| compound | system | theory | remark | infrared intensity (per cell, field normal to the surface) [km/mol] |
|---|---|---|---|---|
| (101)-oriented α-cristobalite SiO2 with 2.4 O–TMS and 2.4 OH surface groups per 100 Å² | band of the Si-O stretch of OH bonded to Si (one mode per cell) at the reacting site after the step O-H* + HfCl4 → O-HfCl3* + HCl, 1.6 nm² surface cell | PBEsol | not checked against measurements; one of several forms of this termination; the product may have lower forms | 13 |
| Si(100)-(2×1), with one H on each dimer atom | band of the symmetric N-C stretch of CH2 bonded to C and N (mixed with the C-C stretch of CH3 bonded to C; rock of CH3 bonded to C; the higher in wavenumber of 2 such; one mode per cell) at the reacting site after the step Si-H* + Hf(NEt2)4 → Si-Hf(NEt2)3* + HNEt2, 1.2 nm² cell | rev-vdW-DF2 | not checked against measurements; the product may have lower forms | 0.3 |